Calculations on WCo7 in P4/mmm with vdW-DF-C09 yield a total magnetic moment per atom of 0.98 Bohr magnetons per atom.
Calculations on Sr2BiNiO5 in Ima2 with r2SCAN yield a total magnetic moment per atom of 0.00 Bohr magnetons per atom.